formula  symmetry  theory  orbital contribution to the Mn magnetic moment with spins oriented along the c axis [μB]
La2MnN3  Immm  r²SCAN + SOC  0.001